Q: What does HSE06 give for Ru substituting for Si in 4H-SiC (4H polytype, charge -1, spin 1/2, on the hexagonal site of Si, about Cs symmetry, nucleus: Ru with 4 C at 2.00 to 2.07 Å, part of the defect and with the most spin) (remark: not checked against measurements)?
A: The quadrupole coupling eQVzz/h of ¹⁰¹Ru is -237 MHz and the field-gradient asymmetry η is 0.11.